* amorphous InGaZnO4, In atom (bonded to 5 O; 3.25 Å from the defect) at interstitial H (charge -1; as a hydroxyl; nearest metals Ga at 2.4 Å, In at 2.6 Å, Ga at 2.7 Å, Zn at 2.8 Å and In at 3.3 Å): r²SCAN (remark: not checked against measurements; a learned potential made the glass; it may ionize in a larger cell; metals trap two of the electrons, and in HSE06 such forms are almost never as stable as charge +1; without the cell's charged background, about 0.2 eV higher per unit of positive charge; with the core hole its sign may differ) initial-state contribution to the In 1s binding energy shift from the average over In atoms in the defect-free film -0.07 eV, initial-state In 1s core-level shift (CLS) from the same atom's binding energy in the pristine structure -0.08 eV
* amorphous In-Ga-Zn oxide (In:Ga:Zn = 3:1:2), In atom (bonded to 5 O; 3.59 Å from the defect) at interstitial H (charge -1; as a hydroxyl; nearest metals Ga at 2.4 Å, In at 2.6 Å, In at 2.7 Å, Zn at 3.3 Å and In at 3.6 Å): r²SCAN (remark: not checked against measurements; a learned potential made the glass; it may ionize in a larger cell; metals trap two of the electrons, and in HSE06 such forms are almost never as stable as charge +1; without the cell's charged background, about 0.2 eV higher per unit of positive charge; with the core hole its sign may differ) initial-state contribution to the In 1s binding energy shift from the average over In atoms in the defect-free film -0.39 eV, initial-state In 1s core-level shift (CLS) from the same atom's binding energy in the pristine structure 0.00 eV
* In-Ga-Zn oxide (amorphous, 4:1:1 metal atomic ratio), In atom (bonded to 6 O; 3.77 Å from the defect) at an O vacancy (charge 0; the missing O was bonded to 3 In and 1 Ga; nearest metals Ga at 1.5 Å, In at 1.8 Å, In at 2.3 Å, In at 2.8 Å and In at 3.8 Å): r²SCAN (remark: not checked against measurements; a learned potential made the glass; with the core hole its sign may differ) initial-state contribution to the In 1s binding energy shift from the average over In atoms in the defect-free film -0.29 eV, initial-state In 1s core-level shift (CLS) from the same atom's binding energy in the pristine structure 0.14 eV
* In-Ga-Zn oxide (amorphous, 2:1:1 metal atomic ratio), In atom (with a share of the trapped electrons; neighbours O at 2.09, 2.20, 2.21 and 2.30 Å; nearest metal In at 2.90 Å; 2.8 Å from the defect) at an O vacancy holding one H (charge -1; as H on metal; the missing O was bonded to 3 In and 1 Zn; nearest metals Zn at 1.9 Å, In at 2.2 Å, In at 2.2 Å, In at 2.8 Å and Zn at 3.5 Å): r²SCAN (remark: not checked against measurements; a learned potential made the glass; it may ionize in a larger cell; metals trap two of the electrons, and in HSE06 such forms are almost never as stable as charge +1; without the cell's charged background, about 0.2 eV higher per unit of positive charge; with the core hole its sign may differ) initial-state contribution to the In 1s binding energy shift from the average over In atoms in the defect-free film 0.45 eV, initial-state In 1s core-level shift (CLS) from the same atom's binding energy in the pristine structure 0.41 eV
* In-Ga-Zn oxide (amorphous, 4:2:3 metal atomic ratio), In atom (bonded to 6 O; 3.75 Å from the defect) at interstitial H (charge -1; as a hydroxyl; nearest metals Ga at 2.4 Å, Zn at 2.6 Å, Zn at 2.8 Å, In at 2.9 Å and Ga at 3.0 Å): r²SCAN (remark: not checked against measurements; a learned potential made the glass; metals trap two of the electrons, and in HSE06 such forms are almost never as stable as charge +1; without the cell's charged background, about 0.2 eV higher per unit of positive charge; with the core hole its sign may differ) initial-state contribution to the In 1s binding energy shift from the average over In atoms in the defect-free film -0.10 eV, initial-state In 1s core-level shift (CLS) from the same atom's binding energy in the pristine structure -0.36 eV
* amorphous In2O3, In atom (bonded to 5 O and 1 H; to 5 O without the defect; 2.26 Å from the defect) at interstitial H (charge -1; as H on metal; nearest metals In at 1.8 Å, In at 2.3 Å, In at 2.5 Å, In at 2.5 Å and In at 3.2 Å): r²SCAN (remark: not checked against measurements; a learned potential made the glass; usually not the lowest form at this charge; without the cell's charged background, about 0.2 eV higher per unit of positive charge; with the core hole its sign may differ) initial-state contribution to the In 1s binding energy shift from the average over In atoms in the defect-free film 0.17 eV, initial-state In 1s core-level shift (CLS) from the same atom's binding energy in the pristine structure 0.35 eV
* amorphous In-Zn-O with In:Zn = 1:1, In atom (bonded to 5 O; to 6 O without the defect; 2.02 Å from the defect) at an O vacancy (charge +2; the missing O was bonded to 2 In and 1 Zn; nearest metals In at 2.0 Å, In at 2.1 Å, Zn at 2.8 Å, Zn at 3.3 Å and Zn at 3.5 Å): r²SCAN (remark: not checked against measurements; a learned potential made the glass; without the cell's charged background, about 0.2 eV higher per unit of positive charge; with the core hole its sign may differ) initial-state contribution to the In 1s binding energy shift from the average over In atoms in the defect-free film 0.35 eV, initial-state In 1s core-level shift (CLS) from the same atom's binding energy in the pristine structure 0.54 eV
* amorphous In-Ga-O with In:Ga = 3:1, In atom (bonded to 4 O; to 5 O without the defect; 2.23 Å from the defect) at an O vacancy (charge 0; the missing O was bonded to 2 In and 1 Ga; nearest metals Ga at 1.6 Å, In at 2.0 Å, In at 2.2 Å, Ga at 3.0 Å and In at 3.5 Å): r²SCAN (remark: not checked against measurements; a learned potential made the glass; with the core hole its sign may differ) initial-state contribution to the In 1s binding energy shift from the average over In atoms in the defect-free film 0.58 eV, initial-state In 1s core-level shift (CLS) from the same atom's binding energy in the pristine structure 0.42 eV